DFT results

With r2SCAN, we obtain for orthorhombic Y4Al3Si in Imm2, #44 a calculated VBM–CBM gap of 0.00 eV.
Calculations on the rhombohedral BaSn2P2 (0001) surface in R-3m, #166 with r2SCAN+rVV10 yield a surface formation energy of 0.34 J m⁻².
With the study of doping limits (r2SCAN+rVV10, against HSE06's band edges), we obtain for hexagonal gallium monotelluride in P63/mmc, #194 a p-type dopability limit above the valence band edge of -1.15 eV.
Calculations on laihunite (Fe3Si2O8) with HSE06 yield a calculated Eg (direct) of 1.43 eV.
Calculations on Ti16Ge24Si8F in P1 (no spin) with r2SCAN yield a cell volume per atom of 15.4 Å³/atom.
Calculations on triclinic ordered In0.25Al1.75Te4O11 in P1, #1 with r2SCANh yield a calculated band gap with SOC of 3.99 eV, a density of 5.10 g cm⁻³ and an energy relative to the most stable decomposition products of 9 meV atom⁻¹.
Calculations on the (121) surface of YMoO3 in Pnma with r2SCAN yield a surface formation energy of 1.57 J m⁻².
Calculations on monoclinic WB31N32 in C2, #5 with r2SCAN+rVV10 (remark: the magnetic order is undecided) yield a magnetic moment of 0.00 μB per atom.
With r2SCAN+D4, we obtain for the orthorhombic ScGeTe4 (021) surface in Cmc21, #36 a surface formation energy of 0.21 J m⁻².
Calculations on BaCaHg2 in Fm-3m with r2SCAN yield a bulk elastic modulus of 32 GPa.
Calculations on PbMn2F6 in Pnma with r2SCAN+U yield a modulus of rigidity (G) of 24 GPa and a modulus of elasticity in tension of 64 GPa.
With LDA, we obtain for cubic RuPt7 in Fm-3m, #225 a density of 20.92 g cm⁻³, an energy relative to the most stable decomposition products of 45 meV atom⁻¹ and a D(EF) of 1.70 per eV per atom.
With r2SCAN+U ΔSCF, scaled to measurement, we obtain for tetragonal BaCdCl4 in P4/nbm, #125 a predicted lowest Ce³⁺ 4f → 5d excitation energy of 3.79 eV.
Calculations on monoclinic Ca8Mn15SnSb16 in Cm, #8 with r2SCAN+rVV10 yield a maximum magnetic moment on an individual atom of 4.29 μB, a magnetic polarization J of 0.06 T and an energy by which FM order is favored over the best competing order of -223 meV per magnetic atom.
With r2SCAN, we obtain for monoclinic Mg6Se5S in C2/m, #12 an E_f of -1.49 eV/atom.
With r2SCAN, we obtain for a neutral V_Ca center in tetragonal CaPt2AlSi in P4/nmm, #129 (Ca-rich chemical potentials) an energy of formation of 3.42 eV.